Computed values

Calculations on trigonal Te [P3221] (-1.6% uniaxial strain along [1-100]) with DFT (PBEsol) yield a mean transverse strain of 0.447 %.